Task: estimate the r2SCAN result for Ca3Au3Sn2 (Cmcm).
Answer: colour CIELAB (L*) 80, colour CIELAB (a*) -1, colour CIELAB (b*) 5 and colour CIELAB (C*) 5

Task: estimate the r2SCAN result for Zr2Bi (I4/mmm).
Answer: colour CIELAB (L*) 73, colour CIELAB (a*) 3, colour CIELAB (b*) 5 and colour CIELAB (C*) 6

Q: What does r2SCAN give for Ba5Ga5Pb (P-6m2)?
A: The colour CIELAB (L*) is 76, the colour CIELAB (a*) is 2, the colour CIELAB (b*) is 1 and the colour CIELAB (C*) is 3.

Task: estimate the r2SCAN result for MnCoAs2 (P-3m1).
Answer: colour CIELAB (L*) 78, colour CIELAB (a*) 0.00, colour CIELAB (b*) 6 and colour CIELAB (C*) 6